Computed values

formula & space group & theory & result \\
\hline
LiBa2AgH6 & No. 123 & HSE06 & computed direct band gap 1.22 eV; crystal density 4.89 g/cm³; E_hull (compound itself excluded from the hull) 28 meV atom⁻¹ \\
Tl9Te7 & No. 12 & r²SCAN & magnetic moment 0.00 μB per atom \\
AcTc4Ge2 & No. 65 & r²SCAN & volume per atom 18.6 Å³ per atom \\
Na2PdS2 & No. 36 & HSE06 & computed direct band gap 2.59 eV \\